DFT results

trigonal Mg$_{2}$HgZn$_{3}$Se$_{6}$ (space group No. 156) by GW (G0W0@r²SCAN) => calculated smallest direct gap 1.493 eV
anti-ThCr2Si2-type Gd$_{2}$BiO$_{2}$, ε$_{biax}$ = +2% in the (001) plane by DFT (r2SCAN) => calculated band gap 0.0 eV
monoclinic ordered Ca$_{2}$Mg$_{0.5}$Zn$_{0.5}$PAs (space group No. 8) by DFT (PBEsol) (remark: doubtful) => mean electronic relative permittivity 9.579, long-wavelength refractive index (mean over directions) 3.095
monoclinic BiSeBr (space group No. 11) by rVV10 => volume 32 Å³/atom